Computed values

a-InZnO (In:Zn = 5:1), H atom (of a hydroxyl; nearest O at 0.971 and 2.27 Å; its O has In at 2.24 Å (which has 6 O), In at 2.42 Å (5 O), In at 2.51 Å (5 O)) at an O vacancy holding two H (charge +2; as one H on metal and a hydroxyl; the missing O was bonded to 3 In; nearest metals In at 2.0 Å, In at 2.3 Å, In at 2.7 Å, Zn at 2.8 Å and In at 3.5 Å) by r2SCAN (remark: such values missed their lab check, which had only other elements; a learned potential made the glass) → electric quadrupole coupling constant C_Q of the ²H nucleus 0.284 MHz, EFG asymmetry parameter η 0.08
surface-hydroxylated m-HfO₂(1̄11) (2.3 OH_t and 2.3 OH_br per nm²), surface Hf atom (bonded to 6 O, and to O of the adsorbate; 1.5 Å below the adsorbate-free surface's top heavy atom; one of 2 alike) beside intact adsorbed Ti(OiPr)4, areal coverage of 0.57 per square nanometer by r2SCAN ΔSCF on r2SCAN+rVV10 geometries (remark: its lab check passed, but had no case like this; its calibration, in a metal, may not carry over; less sure for a transition metal in a compound) → Hf 4f7/2 core ionization energy (relative to the vacuum level of the surface with no adsorbate, calibrated using one experimental peak) 21.30 eV
clean Ru(0001), ordered monolayer of the alcohol C10H5F17O (R-OH → RO* + ½ H2, R = 1H,1H,2H,2H-perfluorodecyl), molecular coverage 3.17 nm⁻², 2 per periodic cell by rev-vdW-DF2 (remark: this kind of calculation missed its lab check; such tilts were far too large) → average chain tilt angle with respect to the surface normal 36 degrees
Y-substituted polar orthorhombic HfO₂ with Y on 12.5% of cation sites and 3.12% of the O sites vacant to compensate it, coherent with the (001) plane of the polar phase at 0% biaxial strain, in its own most stable orientation, one SQS supercell (Hf₂₈Y₄O₆₂) by r2SCAN (remark: not checked against measurements) → total energy relative to the ferroelectric orthorhombic (Pca2_1) film 0.0 meV per formula unit
antipolar orthorhombic ZrO₂ (space group Pbca) in which yttrium substitutes for 3.12% of the cations and chlorine for 1.56% of the anions, zero stress, one Zr₃₁YO₆₃Cl special quasirandom structure (SQS) by r2SCAN+rVV10 → average effective coordination number of Y 6.9, d_mean(Y), bond length 2.288 Å, average effective coordination number of Zr 6.7, d_mean(Zr), bond length 2.151 Å, average effective coordination number of O 3.4, d_mean(O), bond length 2.151 Å
gas-phase dissociative electron attachment e⁻ + SiF(OMe)3 → Si(OMe)3 + F⁻ by CCSD(T)//ωB97X-D3(BJ) (remark: not checked against measurements) → minimum energy thermochemically required for the reaction at 0 K 3.77 eV
monoclinic ZrO2 [P21/c], Tc on Zr's site, net spin 2 μB at charge -3 and 1 μB at charge -4, in a metastable form at charge -3 by HISS (remark: one charge is never the lowest (negative U); the host also self-traps holes; such values missed their lab check) → E_em for hole capture at q = -4 (vertical, if radiative) 4.12 eV
bixbyite indium sesquioxide [Ia3̄], substitutional Ir impurity at the In site, In site with O coordination number 6 and average bond distance 2.18 Å, supercell moment 2 μB for charge +2, 1 μB for charge +1 by HISS (remark: the host also self-traps holes; such values missed their lab check) → emission linewidth at 0 K for hole capture by the +1 charge state 0.43 eV
a-InZnO (In:Zn = 2:1), O atom (neighbours In at 2.07 Å (which has 5 O), In at 2.08 Å (6 O), In at 2.08 Å (5 O)), defect-free, melt-quenched sample 5, broadened by 1 eV, energy scale aligned to the experimental peak of ZnO by r2SCAN with a full core hole (remark: not checked against measurements; a learned potential made the glass) → peak absorption cross section at the oxygen K edge (1st peak out of 4) 0.97 Mb, maximum cross-section σ_max of O K-edge absorption peak 2 of 4 0.71 Mb, absolute height of the 3rd of 4 oxygen K-edge absorption peaks 0.68 Mb, oxygen K-edge X-ray absorption cross section at peak 4 of 4 0.37 Mb
interstitial B atom in a stack of amorphous HfO₂ and amorphous SiO₂ contacted on both sides by TiN(001) electrodes, with 1.7 additional O atoms per square nanometre, 1.5 Å from the electrode's outer plane at interface 1 (with the amorphous HfO2), 8.6×10¹³ per cm² by r2SCAN (remark: one site in one model; includes a wider rearrangement of the stack; only its sign was checked against measurements) → ΔΦ_B,n (> 0 when the effective work function increases) -0.46 eV
reaction 7.17 W(s) + W(CO)6(g) → 0.1277 W17O47(s) + 6 WC(s) by rev-vdW-DF2 (remark: this method missed its lab check, putting depositions too far uphill) → electronic reaction energy ΔE_r -12.24 eV, reaction free energy ΔG(T = 200 °C, p_i = 1 bar for each gas) -10.44 eV, reaction free energy ΔG(T = 300 °C, p_i = 1 bar for each gas) -10.03 eV, reaction free energy ΔG(T = 400 °C, p_i = 1 bar for each gas) -9.62 eV
amorphous multicomponent oxide with In, Ga and Zn cations in a mole ratio of 2:1:3, Ga atom (bonded to 5 O; 3.33 Å from the defect) at an O vacancy (charge 0; the missing O was bonded to 3 In and 1 Zn; nearest metals Zn at 1.9 Å, In at 1.9 Å, In at 2.1 Å, In at 2.3 Å and Ga at 3.3 Å) by r2SCAN (remark: such values missed their lab check; a learned potential made the glass) → gallium-71 quadrupolar coupling C_Q 11.5 MHz, EFG asymmetry parameter η 0.54
transition state of the gas-phase protolysis Ru(C2H5)Cp(CO)2 + CH3SH → Ru(C2H5)(CH3S)(CO)2 + CpH, reaction path with 2S+1 = 1 by ωB97X-D3(BJ) → magnitude of the imaginary vibrational frequency 1141 cm^-1, net Hirshfeld charge on the first reactant moiety -0.02 e
clean Ir(111), ordered monolayer of the thiol C7H8S (R-SH → RS* + ½ H2, R = benzyl) by BEEF-vdW on rev-vdW-DF2 geometries (remark: this kind of calculation missed its lab check) → packing density with the lowest energy per molecule among 3.93, 4.49 and 5.24 3.93 molecules/nm²
amorphous multicomponent oxide with In, Ga and Zn cations in a mole ratio of 1:1:2, Ga atom (bonded to 4 O; 2.96 Å from the defect) at an O vacancy with one H 2.4 Å away (charge -1; as H on metal; the missing O was bonded to 1 In, 1 Ga and 2 Zn; the metals nearest to the vacant site are Zn at 1.5 Å, Zn at 1.6 Å, In at 2.0 Å, Ga at 3.0 Å and Ga at 3.6 Å) by LAK on r2SCAN geometries (remark: such values missed their lab check; a learned potential made the glass; it may ionize in a larger cell; metals trap two of the electrons, and in HSE06 such forms are almost never as stable as charge +1; includes a lasting rearrangement of the glass) → gallium-71 quadrupolar coupling C_Q 32.5 MHz
α-cristobalite SiO₂(101) surface with 4.9 single silanol groups per nm², band of the Si-O stretch of OH bonded to Si (one mode per cell) at the reacting site after the step O-H* + Hf(OEt)4 → O-Hf(OEt)3* + EtOH, cell covering 1.6 square nanometres by PBEsol (remark: such values missed their lab check in r2SCAN+rVV10; the product may have lower forms) → harmonic normal-mode frequency 954 cm^-1
Si₃N₄ (amorphous, with F and NH, rearranged), one impact of a neutral 35 eV Ar atom, perpendicular incidence, impact site 0.1 Å from the centre of the largest hollow among the top atoms, path missing H (1.7 Å below the top) by 0.24 Å and N (2.5 Å below the top) by 0.37 Å, slab temperature 0 K by r2SCAN molecular dynamics (remark: one trajectory, not a mean; a learned potential made the glass) → peak recoil kinetic energy of any single F atom in the slab 0.23 eV, peak recoil kinetic energy of any single H atom in the slab 4.65 eV
InGaZnO4 (R3m) with Tl on 25% of the Zn sites (3.1×10²¹ cm⁻³), crystal with Ga and Zn in separate layers, periodic array of neutral dopants, at the undoped r2SCAN lattice, no spin-orbit coupling by r2SCAN (remark: not checked against measurements; its carriers are neither clearly free nor bound) → calculated dopant-induced band-gap change ΔE_g between host-derived band edges -0.324 eV
SiN:H (Si-rich, amorphous, H content 13 at.%, model Si₅₂N₅₆H₁₆), reaction Si-Si + NH3 → Si-NH2 + H-Si of one molecule with one Si-Si bond, at one 2.37 Å bond picked as typical, with the attacked Si bonded to 2 N and 2 Si, and the leaving Si to 1 H, 2 N and 1 Si at angles of 100°, 114° and 119° to the bond by rev-vdW-DF2 on r2SCAN+rVV10 geometries (remark: barely checked against measurements; the glass is a bond-switching model; other bonds change too; probably about 0.2 eV too low, to judge by coupled cluster on molecules; the highest of 2 saddles; a higher saddle may lie on the way) → barrier height ΔE‡ relative to the infinitely separated molecule and glass 2.84 eV, barrier height from the molecule's lowest-energy configuration adjacent to the bond 3.40 eV
reaction Rh(CH2CHCHCH2)(Cp)* → Rh(CH2CHCHCH)(Cp)* + H* on Rh(111) precovered with 7.6 CO per nm², 1.57 nm² of surface per periodic cell by harmonic transition-state theory on rev-vdW-DF2 (remark: this method missed its lab check on clean surfaces' barriers; only an estimate, as no saddle converged; may be too fast, as any rise to the separated fragments isn't counted) → log10 of the unblocked reaction probability per gas-surface encounter at 300 °C (no blocking by the layer) 0.0
hexagonal lanthanum(III) oxide, substitutional Zn impurity at the La site, charge +1, spin 1, about Cs symmetry, nucleus: La with 7 O at 2.34 to 2.77 Å, 2.76 Å from the atom with the most spin by PBEsol on HSE06 geometries (remark: a lower, rearranged state exists) → local spin population from Voronoi analysis -0.010 electrons
a-InGaO (In:Ga = 1:5), O atom (bonded to 3 Ga at 1.85 to 1.92 Å), pristine, quenched model 7 by r2SCAN with semicore states (remark: such values missed their lab check; a learned potential made the glass) → NQCC C_Q for ¹⁷O 6.78 MHz
AlN(101̄0) with one NH₂ on each surface Al atom and one H on each surface N atom, surface N atom (bonded to 2 H and Al, and to Zr of the adsorbate; donating an H bond to N; 0.1 Å above the adsorbate-free surface's top heavy atom) beside the adsorbed product of the step N-H* + ZrCp(NMe2)3 → N-Zr(C5H5)(NMe2)2* + HNMe2, areal coverage of 1.08 per square nanometer by r2SCAN on r2SCAN+rVV10 geometries (remark: the product may have lower forms) → ground-state Bader charge of N -1.56 e, Bader charge on N in the core-hole state, including the charge of the hole -1.42 e
copper (Cu) [Fm3̄m], adsorbed I* on the (111) facet, 12.4 Å terraces separated by type-A steps on unreconstructed (557), one step-bound I for every 7.6 Å of step, each with 2 step-edge, 2 step-bottom and 1 terrace Cu neighbors by PBEsol → vertical position with respect to the bulk-terminated step edge (positive upward) 0.44 Å, lateral offset from the unrelaxed step edge toward the lower terrace 2.15 Å, closest I-Cu contact 2.63 Å
additional N atom in a-Ru₃₇Ta₃₇N₂₆, averaged over supercells, no ZPE correction by RPBE on rescaled r2SCAN geometries (remark: not checked against measurements; exchange with the host's own atoms wasn't searched, and may be easier; for H in metallic glasses such barriers are mostly above the measured ones; a learned potential made the glass) → per-atom activation energy of the permeation coefficient with N₂ gas as the reference state 1.29 eV, activation energy of the diffusion coefficient 2.01 eV
gas-phase reaction LaCp2(OEt) → LaCp2 + OEt by a collision-limit estimate on r2SCAN-D4//PBE0-D3(BJ) (remark: not checked against measurements) → log10 of an upper bound on the high-pressure rate constant in s⁻¹ at 200 °C -29.7, log10 of an upper bound on the high-pressure rate constant in s⁻¹ at 300 °C -21.1, log10 of an upper bound on the high-pressure rate constant in s⁻¹ at 400 °C -15.0
aqueous conversion of [VO(C2H4NO2)(H2O)3]⁺ (distorted octahedral, doublet, ligand bound by 1 amine N and 1 carboxyl O) to [VO(C2H4NO2)(H2O)2]⁺ (square pyramidal, doublet, ligand bound by 1 amine N and 1 carboxyl O), balanced by liquid water; ligand, in any protonation state: glycinate by PBE0-D3(BJ)/SMD//B3LYP-D4 with no outer waters (remark: not checked against measurements) → change in standard Gibbs free energy at 25 °C 5.6 kJ/mol
HfZrO4 [Pc], F on O's site next to N on O's site, polar orthorhombic phase, Hf and Zr in alternate (001) planes, charge -1, spin 1/2, on the O site with 1 Hf and 2 Zr at a mean 2.11 Å and the O site with 2 Hf and 2 Zr at a mean 2.19 Å, about C1 symmetry, nucleus: N with 2 Zr at 2.09 to 2.21 Å and 2 Hf at 2.11 to 2.17 Å, part of the defect, 4.65 Å from the atom with the most spin by DD-PBE0 on HSE06 geometries → a_iso(¹⁴N) -0.03 MHz, ¹⁴N anisotropic hyperfine constant b (A∥ = a + 2b) 0.03 MHz, ¹⁴N nuclear quadrupole coupling constant 0.66 MHz, local spin population from Voronoi analysis 0.000 electrons
sapphire (aluminium oxide), defect pair of an O-site vacancy and a substitutional C impurity at the O site, total spin moment of 1 μB in the -1 charge state and 0 μB in the -2 charge state, with a metastable structure in the -1 charge state by DD-r2SCAN → mass-weighted atomic displacement between the relaxed -1 and -2 charge states 1.69 amu^½ Å, max. atomic displacement, -1/-2 0.18 Å
ordered GeSe₀.₂₅S₀.₇₅ [P1̄], substitutional F impurity at the S site, ordered compound, not a random alloy, Wyckoff site 2i, 3 × Ge at d_avg = 2.44 Å by r2SCAN+rVV10 with HSE06 band edges (remark: this method missed its lab check) → (+/-) charge transition level above the VBM 0.91 eV, (+/-) charge transition level below the CBM 0.71 eV
amorphous multicomponent oxide with In, Ga and Zn cations in a mole ratio of 1:4:1, Ga atom (bonded to 5 O at 1.85 to 2.06 Å), pristine, quenched model 8 by LAK on r2SCAN geometries (remark: such values missed their lab check; a learned potential made the glass) → gallium-71 quadrupolar coupling C_Q -20.5 MHz
non-crystalline Ga₂O₃, Ga atom (bonded to 4 O at 1.82 to 1.87 Å), pristine, quenched model 7 by LAK on r2SCAN geometries (remark: such values missed their lab check; a learned potential made the glass) → gallium-71 quadrupolar coupling C_Q -14.4 MHz